Computed values

formula; symmetry; system; functional; remark; result; lab value
gamma-silicon nitride; Fd3̄m; -0.8% biaxial strain parallel to (110); r2SCAN meta-GGA; -; "density 4.088 g/cm³; mean distance to the nearest neighbour 1.792 Å; shortest distance from Si to its first shell of neighbours 1.759 Å; longest distance from Si to its first shell of neighbours 1.873 Å; strain normal to the (110) plane 0.248 %"; unstrained Si3N4 (γ, spinel, Fd-3m): density = 4.03 g/cm³
LuTaO4; P2/c; -; DFT (PBEsol); doubtful: it relaxed to a cell whose proportions differ from the given one's by over 8%; formation energy -3.40 eV/atom; -